DFT results

PET-OMAD-S (machine-learned potential) predicts that Al2NbRu3 [P4/mmm] has a lowest optical phonon frequency at Γ (imaginary shown as negative) of 111.9 cm⁻¹.

r2SCAN gives ZrTaAl2 [P4/mmm] a ρ(300 K) of 15.4 micro-ohm cm.